PBEsol + Boltzmann transport with a constant mean free path gives Co2PdTa4Se12 in C2/m (r2SCAN structure, axes b < a < c) (remark: not checked against measurements; without dispersion, so weakly bound layers or chains may lie too far apart; its Fermi surface is small, so slight doping could change this greatly) a transverse orbital magnetoresistance Δρ/ρ at Bλ = 100 T nm (averaged over three axes) of 5.3 %, a transverse orbital magnetoresistance Δρ/ρ at Bλ = 1000 T nm (averaged over three axes) of 160 %, a longitudinal orbital MR ratio [ρ(B) − ρ(0)]/ρ(0) at Bℓ = 100 T nm, three-axis mean of 2.8 % and a longitudinal orbital MR ratio [ρ(B) − ρ(0)]/ρ(0) at Bℓ = 1000 T nm, three-axis mean of 51 %.